First-principles data

PF3 adsorbed on Ru/Si-terminated CsCl-type RuSi(110) | optB88-vdW//rev-vdW-DF2 (remark: the same calculation in rev-vdW-DF2 missed its lab check on binding energies) | harmonic free energy of adsorption at 10 Pa (200 °C): -0.25 eV | harmonic free energy of adsorption at 10 Pa (300 °C): 0.00 eV | harmonic free energy of adsorption at 10 Pa (400 °C): 0.25 eV
Ti_4 supported on non-terminated Si(100) with a p(2×2) buckled-dimer structure, most stable cluster geometry obtained, surface reaction not included | rev-vdW-DF2 (remark: the same calculation in r2SCAN+rVV10 missed its lab check; may include a change of the surface itself; an atom lies within the surface; a much lower form may have been missed; rests on an intact structure that is metastable against reacting with the surface; the flat form isn't level) | energy to detach one atom as an isolated adatom: 0.50 eV | energy to split into adsorbed clusters of 2 and 2 atoms: 1.91 eV
post-reaction complex of the abstraction RhF6 + CH3 → RhF5 + CH3F in the gas phase, 2S+1 = 3 | ωB97X-D3(BJ) | entropy at 298 K and 1 bar relative to the separated reactants: -110.9 J/(mol K) | total Hirshfeld charge on the first reactant's atoms: -0.27 e | net spin population on the first reactant's atoms: 2.00
Au(111) with 7.7 F per nm² on its terrace, etch step *AuF + *F → AuF2(g) (the Au is an adatom, and takes F from the terrace), 1.16 nm² cell | rev-vdW-DF2//r²SCAN+rVV10 (remark: not checked against measurements; the initial surface has a lower form) | reaction energy (to the adsorbed products, before desorption): -1.04 eV | reaction energy (to the adsorbed product in its lowest form found): -1.13 eV
the gas-phase dissociation GaF3(SMe2) → GaF3 + Me2S | B2GP-PLYP-D3(BJ)//ωB97X-D3(BJ) (remark: not checked against measurements) | bond dissociation energy at 0 K: 1.38 eV
gas-phase DEA channel MoF5(NH2) + e⁻ → MoF5 + NH2⁻ | ωB97M-V//ωB97X-D3(BJ) (remark: not checked against measurements) | thermochemical threshold energy at 0 K: 1.34 eV
monoclinic ordered Sc0.125Al0.875N [Cm, No. 8], Co dopant on a Sc site (Co_{Sc}), ordered phase of the alloy | DD-RSH-CAM (remark: the carriers may be the host's own; a charge may not be stable; this method missed its lab check) | highest stable charge: 3 e
cubic CaF2 [Fm-3m, No. 225], Hf dopant on a Ca site (Hf_{Ca}) | DD-RSH-CAM (remark: spin-orbit coupling matters here, and is left out; less sure for a partly filled d or f shell; the host's gap may be too wide) | transition level above valence band (+2/+1): 9.80 eV | transition level below conduction band (+2/+1): 3.55 eV | transition level above valence band (-1/-2): 12.12 eV | transition level below conduction band (-1/-2): 1.22 eV | transition level above valence band (-2/-3): 12.64 eV | transition level below conduction band (-2/-3): 0.71 eV
O interstitial in amorphous In-Ga-Zn-O (In:Ga:Zn = 1:1:2), at a site where it rests at charge 0 as a peroxide ion, with O bonded to In at 2.17 Å, Zn at 2.25 Å, In at 2.31 Å, and O bonded to Zn at 1.95 Å, In at 2.12 Å | HSE (remark: a learned potential made the glass; not checked against measurements, and a related check on crystals missed; the RPA puts such levels lower in energy; one site in one model) | transition level below conduction band (0/-2): 1.20 eV
amorphous phase of In-Ga-Zn-O with 1:2:1 cation stoichiometry, O atom (neighbours Ga at 1.86 Å (which has 3 O), Ga at 1.89 Å (5 O), Zn at 1.93 Å (4 O); 2.48 Å from the defect) at an O vacancy (charge 0; the missing O was bonded to 2 Ga and 1 Zn; nearest metals Ga at 1.5 Å, Ga at 1.6 Å, Zn at 2.1 Å, Zn at 3.4 Å and Ga at 3.5 Å) | r²SCAN (remark: not checked against measurements; a learned potential made the glass; with the core hole its sign may differ) | initial-state O 1s binding-energy shift (relative to its element's mean in the defect-free film): -0.07 eV | initial-state O 1s binding-energy shift (relative to the same atom without the defect): 0.39 eV
a-InGaZnO4, O atom (bonded to 1 In and 2 Ga; 3.41 Å from the defect) at an O vacancy (charge +2; the missing O was bonded to 2 Ga and 1 Zn; nearest metals Ga at 2.3 Å, Zn at 2.6 Å, Ga at 3.0 Å, Ga at 3.4 Å and Zn at 3.4 Å) | r²SCAN (remark: not checked against measurements; a learned potential made the glass; without the cell's charged background, about 0.2 eV higher per unit of positive charge; with the core hole its sign may differ) | initial-state O 1s binding-energy shift (relative to its element's mean in the defect-free film): 0.05 eV | initial-state O 1s binding-energy shift (relative to the same atom without the defect): 0.13 eV
gas-phase reaction [ZnCl(OEt)]2 → 2 ZnCl(OEt) | a collision-limit estimate on CCSD(T)//PBE0-D3(BJ) (remark: not checked against measurements) | log10 of an upper bound on the high-pressure rate constant in s⁻¹ (200 °C): -3.2 | log10 of an upper bound on the high-pressure rate constant in s⁻¹ (300 °C): 0.8 | log10 of an upper bound on the high-pressure rate constant in s⁻¹ (400 °C): 3.6
the reaction cyclo[C(CHC)CHCHCHCH]* → CHCHCHC(CH)CHC* on Ru(0001) precovered with 3.9 O per nm², 1.02 nm² cell | harmonic transition-state theory on r²SCAN+rVV10//rev-vdW-DF2 (remark: the same calculation in rev-vdW-DF2 missed its lab check on clean surfaces' barriers; the layer rearranges into a higher form than its reference, and a lower one may exist) | log10 of the forward rate constant in s⁻¹ (200 °C): 1.0 | log10 of the forward rate constant in s⁻¹ (300 °C): 3.0 | log10 of the forward rate constant in s⁻¹ (400 °C): 4.5 | log10 of the backward rate constant in s⁻¹ (300 °C): 8.5
α-cristobalite SiO2(101) with 4.9 NH2 per nm², band of the scissor of NH2 bonded to Si (3 modes per cell) at the reacting site before the step N-H* + Hf(NEtMe)4 → N-Hf(NEtMe)3* + HNEtMe, 1.6 nm² cell | rev-vdW-DF2 (remark: not checked against measurements; one of several forms of this termination) | infrared intensity (per cell, field normal to the surface): 75 km/mol
Ti impurity in a Σ13 [001](510) symmetric tilt boundary of BCC Mo, solute in place of Mo, solute density per area 3.95 nm⁻² | PBEsol + Landauer transport (remark: the same calculation in r2SCAN missed its lab check on pure metals' clean boundaries; may not be converged) | specific resistance added to the clean boundary's: 0.091 fΩ m² | specific resistance: 0.651 fΩ m² | mean electron reflection probability: 45.3 % | Landauer conductance per area: 0.6959 ×10¹⁵ S/m²
AlN, Al vacancy (V_{Al}), spin magnetic moments of 2 and 3 μB in charge states +1 and 0, respectively | HISS (remark: may be a broken-symmetry spin state) | mass-weighted displacement ΔQ between the charge states (+1/0): 1.08 amu^½ Å | largest displacement of an atom between the charge states (+1/0): 0.10 Å
fcc Rh(111) with 4.0 Cl atoms per nm², deposited at random and annealed, mean of 2 samples, 100 Å² surface cell | r²SCAN (remark: not checked against measurements) | fraction of reflected electrons that keep their in-plane wavevector: 0.42 | fraction of electrons reflected into another band: 0.49
amorphous TiO2 with 4.1 OH per nm², reaction [C6H6N]* + MoO2Cl2 → Cl* + [C6H6N]MoO2Cl at a full inhibitor layer of aniline (bound by aniline + OH* → C6H6N* + H2O; 2.7 per nm²), less one molecule per cell,, 1.46 nm² cell, gas at 10 Pa | transition-state theory on optB88-vdW//r²SCAN+rVV10 (remark: not checked against measurements; a higher saddle may lie on the way; an unconfirmed saddle; one patch of a glass that a learned potential made; with estimated vibrations) | Arrhenius activation energy of the reaction from the adsorbed state (400 °C): 0.69 eV | log10 of the rate constant of the reaction from the adsorbed state in s⁻¹ (400 °C): 8.0 | log10 of the reverse rate constant in s⁻¹ (400 °C): 8.8 | log10 of the reaction probability per collision (400 °C): -0.1
free-standing (010) slab of polar orthorhombic (Pca21) Hf0.5Zr0.5O2 with 4 cation layers, polar axis c, Hf and Zr in alternate planes, in-plane lattice relaxed, with areas as cut, bare | HSE06 on r²SCAN+rVV10 geometries (remark: not checked against measurements) | surface energy (mean of both faces): 1.78 J/m² | energy relative to the bulk monoclinic (P21/c) phase: 802.6 meV per cation | energy of the crystal that it was cut from relative to the bulk monoclinic (P21/c) phase: 66.5 meV per cation | magnitude of the difference between its faces' vacuum levels: 0.00 eV
LaF3(0001), ligand transfer F* + Sn(acac)2 → acac* + SnF(acac), which hands acac to a top La atom (originally bonded to 9 F), 1.33 nm² cell | rev-vdW-DF2//r²SCAN+rVV10 (remark: not checked against measurements; the ligand ends on another atom) | reaction energy (from the separated reactants to the separated products): -0.19 eV | desorption energy of the gaseous product: 0.69 eV
tetragonal SrCu2Sb2 [P4/nmm, No. 129], cell and coordinates from the r²SCAN meta-GGA | LAK + Boltzmann transport with a constant mean free path (remark: not checked against measurements) | transverse orbital magnetoresistance Δρ/ρ (averaged over three axes, with field times mean free path at 100 T nm): 4.0 % | transverse orbital magnetoresistance Δρ/ρ (averaged over three axes, with field times mean free path at 1000 T nm): 120 % | longitudinal orbital magnetoresistance Δρ/ρ (averaged over three axes, with field times mean free path at 100 T nm): 0.54 % | longitudinal orbital magnetoresistance Δρ/ρ (averaged over three axes, with field times mean free path at 1000 T nm): 7.8 %
2-atom Cu nucleus on a W(110) substrate, most stable cluster geometry obtained, surface reaction not included | GGA-PBEsol (remark: the same calculation in r2SCAN+rVV10 missed its lab check) | binding energy per atom against isolated adatoms (positive if bound): 0.11 eV | energy to detach one atom as an isolated adatom: 0.23 eV | energy per atom relative to the bulk metal: 0.09 eV | binding energy per atom against free atoms (positive if bound): 3.99 eV
an isolated pair of neutral Ca and Te atoms, lowest electronic state found, classical scattering by the repulsive part of the potential, by centre-of-mass energy | scalar-relativistic ωB97M-V (remark: not checked against measurements) | momentum-transfer cross section (at 100 eV): 4.97 Å² | momentum-transfer cross section (at 300 eV): 2.92 Å² | momentum-transfer cross section (at 1000 eV): 1.46 Å² | momentum-transfer cross section (at 3000 eV): 0.722 Å²
single Ir atom on free-standing pristine h-BN monolayer, where the adatom comes to rest | r²SCAN+rVV10 (remark: this method missed its lab check) | distance from the sheet's mid-plane: 1.94 Å
formation of the SiF2Cl⁺/I⁻ ion pair in electron collisions with free SiF2ClI molecules | r²SCAN-D4//ωB97X-D3(BJ) (remark: not checked against measurements) | thermochemical threshold energy at 0 K: 8.88 eV
P21/c monoclinic phase of ZrO2 with La dopants at 12.5% of cation sites and charge-neutralizing O vacancies at 3.12% of sites, epitaxially strained to the (001) plane of the polar phase at +2% biaxial strain, in its own lowest-energy orientation, single Zr28La4O62 SQS | GGA-PBEsol (remark: not checked against measurements) | mean static permittivity (at fixed strain): 21.7 | static permittivity normal to the film (at fixed strain, with its long axis in the film's plane and its twofold axis in the film's plane): 24.2 | mean optical permittivity: 5.18 | lowest principal static permittivity (at fixed strain): 18.8 | middle principal static permittivity (at fixed strain): 22.1 | highest principal static permittivity (at fixed strain): 24.3
stack of MoSe2, WSe2 and WSe2 (bottom to top) in AbA BaB CbC stacking, atomic planes listed from the bottom, A/B/C for anions, layers strained to share one in-plane unit cell | LDA (remark: not checked against measurements) | spacing between the facing atomic planes of layers 1 and 2 (from the bottom): 3.056 Å | spacing between the facing atomic planes of layers 2 and 3 (from the bottom): 3.084 Å
amorphous phase of In-Ga-Zn-O with 5:1:6 cation stoichiometry, Zn atom (bonded to 5 O at 1.93 to 2.41 Å), melt-quench model no. 4, without defects | r²SCAN (remark: such values missed their lab check; a learned potential made the glass) | quadrupole coupling C_Q of ⁶⁷Zn: -18.2 MHz | field-gradient asymmetry η: 0.60
gas-phase reaction Cu(NEt2) → Cu(NHEt) + C2H4 | transition-state theory on ωB97M-V//PBE0-D3(BJ) (remark: not checked against measurements; the program warned about an electronic state) | log10 of the high-pressure rate constant in s⁻¹ (200 °C): -13.0 | log10 of the high-pressure rate constant in s⁻¹ (300 °C): -8.3 | log10 of the high-pressure rate constant in s⁻¹ (400 °C): -5.0
polar orthorhombic HfO2 doped with 6.25% Y (cation-site basis) with both compensating (1.56%) and uncompensated (1.56%) vacancies on the O sites, zero stress, one Hf30Y2O62 special quasirandom structure (SQS) | LDA (remark: not checked against measurements) | lattice constant a: 5.190 Å | lattice constant b: 4.988 Å | lattice constant c: 5.019 Å
reaction AlH3(N(CH3)3)* → AlH2(N(CH3)3)* + H* on Al/Ni-terminated NiAl(110) precovered with 12.8 Al per nm², cell cross-section 0.94 nm^2 | rev-vdW-DF2 (remark: this method missed its lab check on clean surfaces' barriers) | activation barrier from the adsorbed reactant: 0.09 eV | energy of the transition state relative to the gas-phase reactant: -0.98 eV | energy of the transition state less that on the clean surface, both relative to the gas: 0.86 eV
the reaction iPr-amd* → CH3CH(CH2)NC(CH3)NCH(CH3)CH3* + H* on Co(0001), iPr-amd: N,N'-diisopropylacetamidinate | rev-vdW-DF2 | C-H distance in the transition state (breaking bond): 1.58 Å | magnitude of the transition state's imaginary frequency (rigid slab): 866 cm-1 | net Bader charge on the adsorbate in the transition state: -0.89 e | zero-point correction to the forward barrier: -0.19 eV